{"formula": "ScPtGa", "sg": "#62", "xc": "r2SCAN + Boltzmann transport", "remark": "this method missed its lab check", "electrical resistivity due to phonon scattering at 295 K, current along a [μΩ·cm]": 22.5, "ρph along the b axis at 295 K [μΩ·cm]": 26.6, "c-axis phonon-limited resistivity at 295 K [μΩ·cm]": 41.1, "ρph,avg at 295 K (average over directions) [μΩ·cm]": 28.2}